{"formula": "amorphous oxide with a metal composition of In:Ga:Zn = 4:1:1", "case": "O atom (bonded to 2 In, 1 Ga and 1 Zn; 3.50 Å from the defect) at interstitial H (charge -1; as a hydroxyl; nearest metals In at 2.5 Å, Zn at 2.6 Å, In at 2.7 Å, In at 2.7 Å and In at 3.0 Å)", "xc": "HSE06 on r2SCAN geometries", "remark": "such values missed their lab check; a learned potential made the glass; it may ionize in a larger cell; metals trap two of the electrons, and in HSE06 such forms are almost never as stable as charge +1", "quadrupole coupling C_Q of ¹⁷O [MHz]": -2.25}
{"formula": "cubic ruthenium monoaluminide", "sg": "Pm-3m", "case": "freestanding (110) thin film (t = 1.9 nm), thickness: 9 atomic layers, top-side adsorbate: ordered N at 7.9 atoms/nm², temperature: 300 K, transport direction: [001], partitioning: atomic-sphere projection", "xc": "r2SCAN", "share of the ballistic conductance (on the adsorbed N) [%]": 3.5, "share of the ballistic conductance (layer 1 from the top, Al/Ru) [%]": 9.6, "share of the ballistic conductance (layer 2 from the top, Al/Ru) [%]": 6.8, "share of the ballistic conductance (layer 3 from the top, Al/Ru) [%]": 8.6, "share of the ballistic conductance (layer 4 from the top, Al/Ru) [%]": 12.5, "share of the ballistic conductance (layer 5 from the top, Al/Ru) [%]": 12.1}
{"formula": "Ti(N(CH3)2) adsorbed on Si-terminated C54-TiSi2(111)", "xc": "rev-vdW-DF2", "shortest bond from adsorbate Ti to surface Si [Å]": 2.59, "shortest bond from adsorbate Ti to surface Ti [Å]": 2.73, "Ti-C bond length within the adsorbate [Å]": 2.64, "Ti-N bond length within the adsorbate [Å]": 1.88, "longest C-N bond length within the adsorbate [Å]": 1.45}
{"formula": "ligand substitution [Co(H2O)6]³⁺ + C2H4NO2⁻ → [Co(C2H4NO2)(H2O)4]²⁺ + 2 H2O in water", "case": "ligand, in any protonation state: glycinate", "xc": "ωB97M-V/SMD//B3LYP-D4 with no outer waters", "remark": "this method missed its lab check; the method's mean absolute error on like measurements is 8.1 log units", "log10 of the binding constant at 25 °C": 30.6, "standard Gibbs energy of reaction at 25 °C [kJ/mol]": -174.7}
{"formula": "SiCl2_ad → SiCl_ad + Cl_ad on the (010) facet of ScSi terminated by both Sc and Si (axis lengths c < a < b)", "xc": "r2SCAN+rVV10//rev-vdW-DF2", "remark": "the same calculation in rev-vdW-DF2 missed its lab check; the barrier may be far too high, as the path may not begin at the reactant's lowest pose; only an estimate, as no saddle converged", "activation barrier from the adsorbed reactant [eV]": 0.60, "energy of the transition state relative to the gas-phase reactant [eV]": -2.83}
{"formula": "zincite (zinc monoxide)", "case": "N–vacancy complex (N_O–v_Zn), charge +1, spin 1, about C1 symmetry, nucleus: O with 4 Zn at 1.94 to 1.98 Å, 3.34 Å from the atom with the most spin", "xc": "HSE06", "principal ¹⁷O hyperfine value (smallest in size) [MHz]": -2.32, "principal ¹⁷O hyperfine value (middle in size) [MHz]": -2.41, "principal ¹⁷O hyperfine value (largest in size) [MHz]": -6.32, "core-polarization part of the isotropic ¹⁷O hyperfine coupling [MHz]": 0.93}
{"formula": "oxygen interstitial near the heterointerface of an amorphous HfO2 film on amorphous InGaZn4O7", "case": "distance to interface 1 = 1.2 Å, in a-HfO2, CN(O) = 2 at q = +2, CN(Hf) = 2 and CN(Zn) = 1 at q = -2", "xc": "HSE06", "remark": "one site in one model; a metastable level; the glass itself may hold the carrier; the defect moves or rebonds away from this site; this method missed its lab check; includes rebonding", "mass-weighted displacement ΔQ between the charge states (0/-1) [amu^½ Å]": 6.6}
{"formula": "AlN(10-10), with one OH on each top Al and one H on each top N, after replacing 4.3 OH per nm² by F", "case": "reaction OH(surface) + HF(g) → F(surface) + H2O(g), 0.93 nm² cell", "xc": "r2SCAN+rVV10", "remark": "not checked against measurements; the starting surface has a lower form", "mean reaction energy (from zero up to this coverage) [eV]": -0.46, "mean reaction energy (from 2.2 per nm² up to this coverage) [eV]": -0.46}
{"formula": "β-gallium sesquioxide", "case": "Ga self-interstitial (Ga_i), charge +2, spin 1/2, about Cs symmetry, nucleus: Ga with 4 O at 1.86 to 2.00 Å and 1 Ga at 2.49 Å, part of the defect, 2.49 Å from the atom with the most spin", "xc": "HSE06", "remark": "this charge is never the stable one; the isotropic part lacks core polarization", "isotropic ⁶⁹Ga hyperfine coupling a [MHz]": 921, "axial ⁶⁹Ga hyperfine coupling b (A∥ = a + 2b) [MHz]": 47.3}
{"formula": "fcc copper", "case": "Au–vacancy pair moving on the Cu sublattice, path: the lowest for long-range travel", "xc": "PBEsol", "remark": "a rival form or path lies close; this method missed its lab check", "migration volume (positive if pressure raises the barrier) [Å³]": 0.9, "slope of the migration barrier with tensile biaxial strain in the (111) plane (minimum over orientations) [meV/%]": -35, "slope of the migration barrier with tensile biaxial strain in the (111) plane (maximum over orientations) [meV/%]": 12, "slope of the migration barrier with tensile strain under uniaxial stress along [100] (minimum over orientations) [meV/%]": -66, "slope of the migration barrier with tensile strain under uniaxial stress along [100] (maximum over orientations) [meV/%]": 30}
{"formula": "bare molybdenum(110)", "case": "reaction Mo(CO)6 → Mo(CO)5* + CO* at a full inhibitor layer of butylphosphonic acid (bound by BuPO3H2 → PC4H10O3* + ½ H2; 5.9 per nm²), 1.54 nm² periodic slab, gas held at 10 Pa", "xc": "transition-state theory on r2SCAN+rVV10", "remark": "not checked against measurements; a surface atom is drawn up, over an unknown barrier; from a constrained structure, not a true saddle; the final products' energy is unknown; the inhibitors move aside, over an unknown barrier; with estimated vibrations", "log10 of the net rate per site in s⁻¹, ignoring competing reactions (150 °C)": -89.3, "log10 of the net rate per site in s⁻¹, ignoring competing reactions (250 °C)": -72.9, "log10 of the net rate per site in s⁻¹, ignoring competing reactions (350 °C)": -61.8}
{"formula": "Ni_Pt in Pt(111) (site depth 2.3 Å)", "xc": "RPBE on rescaled rev-vdW-DF2 geometries", "remark": "the same calculation in rev-vdW-DF2 missed its lab check on pure metals; magnetic, but relaxed without spin", "substitution energy (Ni taken from ferromagnetic solid Ni, Pt returned to solid Pt) [eV]": -0.28}
{"formula": "free-standing (010) slab of antipolar orthorhombic (Pbca) ZrO2 with 6 cation layers", "case": "indexed with a = 10.1 Å, b = 5.3 Å, c = 5.1 Å, no adsorbates", "xc": "r2SCAN+rVV10", "remark": "not checked against measurements", "mean bond length of O bound to 2 cations (at the surface) [Å]": 1.96, "mean Bader charge of O bound to 2 cations (at the surface) [e]": -1.21, "mean bond length of O bound to 3 cations (at the surface) [Å]": 2.10, "mean Bader charge of O bound to 3 cations (at the surface) [e]": -1.33, "mean bond length of O bound to 4 cations (at the surface) [Å]": 2.26, "mean Bader charge of O bound to 4 cations (at the surface) [e]": -1.38}
{"formula": "gaseous Zr(SH)4⁻", "case": "doublet, anion of: tetrakis(sulfanyl)zirconium", "xc": "ωB97X-D3(BJ)", "Hirshfeld charge on the Zr atom [e]": 0.29, "least positive Hirshfeld charge on one sulfanyl ligand [e]": -0.33, "most positive Hirshfeld charge on one sulfanyl ligand [e]": -0.32, "Hirshfeld spin population on the Zr atom": 0.77, "Hirshfeld spin population on each sulfanyl ligand": 0.06}
{"formula": "HF/anatase-TiO2(001), clean surface", "case": "coverage 0.78 per nm², reacted: split into F (on Ti) and H (on O), 1 F-H bond opened", "xc": "RPBE-D3//r2SCAN+rVV10", "remark": "not checked against measurements; the real surface's reconstruction is left out", "reactive adsorption energy from the gas (negative if exothermic) [eV]": -2.25}
{"formula": "oxidation of the Ga–P bond in Ga(OH)2(H2O)-PH2 (a cluster model of GaP) by aqueous H2O2 in the presence of H3O⁺", "case": "3 additional explicit water molecules, 1 M preassociated etchant, stepwise oxidation", "xc": "LC-ωPBE-D3(BJ)/SMD//B3LYP-D4", "remark": "this method missed its lab check; includes the metal's uptake of water; the metal may hold too few waters", "Gibbs energy of the reactant complex relative to the separated reactants (25 °C) [kJ/mol]": -33.5, "Gibbs energy of the first transition state relative to the separated reactants (P-O forms, O-O breaks and 2 H transfers, 25 °C) [kJ/mol]": 95.0, "Gibbs energy of the first intermediate relative to the separated reactants (with the bond whole and no new group other than water on the metal after the oxidant has split, 25 °C) [kJ/mol]": -368.6, "Gibbs energy of the second transition state relative to the separated reactants (H transfer, 25 °C) [kJ/mol]": -365.9, "Gibbs energy of the second intermediate relative to the separated reactants (with the bond whole and no new group other than water on the metal after the oxidant has split, 25 °C) [kJ/mol]": -374.0, "Gibbs energy of the third transition state relative to the separated reactants (Ga-O forms, 25 °C) [kJ/mol]": -359.1}
{"formula": "amorphous Al2O3 surface bearing 7.2 OH groups per nm²", "case": "reaction O-[C4H12NSi]* + Hf(NMe2)4 → O-Hf(NMe2)3* + [C4H12NSi]NMe2 (Hf(NMe2)4 = tetrakis(dimethylamido)hafnium) at a full inhibitor layer of bis(dimethylamino)dimethylsilane (bound by SiMe2(NMe2)2 + H* → SiC4H12N* + C2H7N; 1.8 per nm²), 1.11 nm² periodic slab, gas held at 10 Pa", "xc": "transition-state theory on optB88-vdW//r2SCAN+rVV10", "remark": "not checked against measurements; from a constrained structure, not a true saddle; one patch of a glass that a learned potential made; the slab has a lower form; with estimated vibrations", "log10 of the rate constant of the reaction from the adsorbed state in s⁻¹ (250 °C)": -12.8}
{"formula": "gaseous BaCl2", "case": "name: barium dichloride", "xc": "binary-encounter-Bethe (BEB) theory on Hartree-Fock orbitals with an ωB97M-V threshold", "remark": "not checked against measurements; too low, as an outer core shell is left out", "total electron-impact ionization cross section at 12 eV [Å²]": 1.30, "total electron-impact ionization cross section at 15 eV [Å²]": 3.80, "total electron-impact ionization cross section at 20 eV [Å²]": 6.87, "total electron-impact ionization cross section at 30 eV [Å²]": 10.0, "total electron-impact ionization cross section at 50 eV [Å²]": 11.9, "total electron-impact ionization cross section at 70 eV [Å²]": 11.7}
{"formula": "amorphous In2O3", "case": "O atom (bonded to 5 In; to 4 In without the defect; 2.76 Å from the defect) at an O vacancy holding one H (charge +1; as H on metal; the missing O was bonded to 3 In; nearest metals In at 1.9 Å, In at 2.3 Å, In at 2.4 Å, In at 3.4 Å and In at 4.0 Å)", "xc": "HSE06 on r2SCAN geometries", "remark": "such values missed their lab check; a learned potential made the glass", "quadrupole coupling C_Q of ¹⁷O [MHz]": -1.08}
{"formula": "amorphous SiO2 surface bearing 4.1 OH groups per nm²", "case": "reaction [C4H9O3P]H* + HfCp2Me2 → [C4H9O3P]Hf(C5H5)2Me* + CH4 (HfCp2Me2 = bis(cyclopentadienyl)dimethylhafnium) at a full inhibitor layer of butylphosphonic acid (bound by BuPO3H2 + OH* → PC4H10O3* + H2O; 3.4 per nm²), less one molecule per cell,, 1.45 nm² periodic slab, gas held at 10 Pa", "xc": "transition-state theory on rev-vdW-DF2//r2SCAN+rVV10", "remark": "not checked against measurements; one patch of a glass that a learned potential made; the slab has a lower form; with estimated vibrations", "log10 of the net rate per site in s⁻¹, ignoring competing reactions (150 °C)": -2.6, "log10 of the net rate per site in s⁻¹, ignoring competing reactions (250 °C)": -2.5, "log10 of the net rate per site in s⁻¹, ignoring competing reactions (350 °C)": -2.5}
{"formula": "gaseous Ru(Me-amd)2", "case": "Me-amd: N,N'-dimethylacetamidinato", "xc": "PBE0-D3(BJ)", "energy of the broken-symmetry singlet relative to the triplet [kJ/mol]": 29.3}
{"formula": "tetragonal tungsten silicide", "sg": "I4/mmm", "case": "C-on-Si substitution (C_Si)", "xc": "PBEsol + defect scattering theory", "remark": "not checked against measurements; only the initial slope, as a whole at.% may add far less", "residual resistivity in the dilute limit (averaged over directions) [μΩ cm per at.%]": 6.39}
{"formula": "orthorhombic Ca2Zn3Sn6", "sg": "Cmcm", "case": "r2SCAN cell and atomic positions, with b > a > c", "xc": "LAK", "product ρλ of resistivity and mean free path (constant mean free path, along a) [×10⁻¹⁶ Ω m²]": 29.6, "product ρλ of resistivity and mean free path (constant mean free path, along b) [×10⁻¹⁶ Ω m²]": 47.2, "product ρλ of resistivity and mean free path (constant mean free path, along c) [×10⁻¹⁶ Ω m²]": 28.5, "product ρλ of resistivity and mean free path (constant mean free path, from the conductivity's mean over directions) [×10⁻¹⁶ Ω m²]": 33.3}
{"formula": "gas-phase reaction IrCp(C2H4)2 → IrCp(C2H4) + C2H4", "xc": "r2SCAN-D4//PBE0-D3(BJ)", "remark": "not checked against measurements", "bond dissociation enthalpy at 298 K [kJ/mol]": 210.0}